First-principles data

Na6MgZr3Si2O8(PO4)4 (P1); r2SCAN+rVV10; magnetic moment 0.00 Bohr magnetons per atom
PbSn(BO3)2 (R-3, no. 148); r2SCAN meta-GGA; shear modulus 50 GPa; Young's modulus E 133 GPa